Computed values

alpha-Al2O3 (R-3c), Fe on Al's site, charge -2, spin 3/2, about C3 symmetry by DD-PBE0 on HSE06 geometries -> total spin population on the Al atoms 0.00 electrons, total spin population on the Fe atoms 2.83 electrons, total spin population on the O atoms 0.17 electrons